Calculated properties

We ran HSE06+D3 on Pb2AsO3Cl [R3, no. 146] and found that its calculated band gap is 3.2 eV.
We ran PBE on zircon-type ScPO4 [I41/amd] and found that its ΔHf is -2.9 eV per atom.
We ran r²SCAN on IrSr3NaO6 [R-3c, no. 167] and found that its energy cost of O2 loss is 4.37 eV per molecule and its first-step weight loss due to O2 release is 5.6 %.
We ran the learned potential PET-MAD, at its own relaxed structure and not DFT's on BiB5O9 [P1] and found that its equilibrium volume V0 from a machine-learned potential is 13.70 A^3/atom, its energy of formation ΔEf from a machine-learned interatomic potential is -2.423 eV per atom and its ΔE above competing phases (ML potential) is 54 meV atom⁻¹.
When HfGaS3 [P-3m1, no. 164] is calculated with r2SCAN+rVV10, the calculated band gap is 0.8 eV.
When InK3Br3Cl [Pm-3m, no. 221] is calculated with PBEsol, the temperature derivative of the energy gap near 300 K at constant lattice parameters is -1.588 meV/K, the clamped-ion dielectric permittivity within GGA-PBEsol is 3.8 and the PBEsol mean polar optical phonon energy is 12 meV.
We ran DD-r2SCANH with spin-orbit coupling on CsAgTe [Pnma] and found that its calculated band gap is 3.2 eV.
We ran r²SCAN on NaCuMnTe2 [P63/mmc] and found that its average volume per atom is 26 A^3/atom.
We ran r²SCAN on OsIrB2 [P-6m2] and found that its bulk modulus K is 350 GPa.
We ran r2SCAN+U on PdNiTl2F6 [P4/mmm, no. 123] and found that its average volume per atom is 15 A^3/atom.
We ran r²SCAN on Ir2NiTa [Pmma, no. 51] and found that its average volume per atom is 14 A^3/atom.
When Co8Fe4Y [I4/mmm, no. 139] is calculated with r²SCAN, the ρ_calc is 8.04 g cm⁻³, the cohesive energy per atom is 4.76 eV per atom and the DOS(EF) is 0.871 per eV per atom.
We ran HSE06 on LiRb2PO4 [Cmc2_1, no. 36] and found that its calculated direct gap Eg^dir is 6.37 eV.
We ran PBE on AlLiSi2N4 [P1, no. 1] and found that its ΔHf is -1.1 eV per atom.
We ran r2SCAN+U on V2SiO5 [Fddd, no. 70] and found that its E_hull (compound itself excluded from the hull) is -17 meV atom⁻¹.
We ran r2SCAN+rVV10 on AgCs3Cl4 [P-4m2, no. 115] and found that its ΔHf is -1.9 eV per atom.
We ran r²SCAN on TaLi7O6 [R3, no. 146] and found that its shear modulus is 64.2 GPa and its modulus of elasticity in tension is 160 GPa.
We ran r²SCAN on ordered CuGa0.5Al0.5S2 [I-4, no. 82] and found that its calculated band gap is 1.7 eV.
We ran r²SCAN on NiAgF4 [P2_1/c, no. 14] (remark: the magnetic order is undecided) and found that its total magnetic moment per atom is 0.2 μB/atom.
We ran r2SCAN+rVV10 on FeNi2LiO4 [I4/mmm, no. 139] and found that its total magnetic moment per atom is 0.0 μB/atom.
We ran HSE06 on InLiCs2F6 [Fm-3m, no. 225] and found that its ΔHf is -2.8 eV per atom.
When RbP3O8 [C2, no. 5] is calculated with r²SCAN, the ΔHf is -2.2 eV per atom.
We ran r²SCAN on Fe4Sr2Ba2O9 [P4/mmm, no. 123] and found that its total magnetic moment per atom is 0.0 μB/atom.
When double perovskite MoMnSr2O6 [P2_1/c, no. 14] is calculated with r2SCAN+U, the ρ_calc is 5.46 g cm⁻³ and the E_hull (compound itself excluded from the hull) is -14 meV atom⁻¹. Experimentally, MoMnSr2O6 ((NH4)3FeF6 type, Fm-3m) has a density of 5.516 g/cm³ (X-ray density).